DFT results

crystal & space group & theory & remark & excess enthalpy over a mechanical mixture of Pnma K$_2$SnO$_3$ and Pnma K$_2$SiO$_3$ [meV per atom] \\
\hline
monoclinic ordered K$_2$Sn$_{0.75}$Si$_{0.25}$O$_3$ & Pm & r²SCAN & doubtful: the cell and its end members may not have kept one structure & 27.77 \\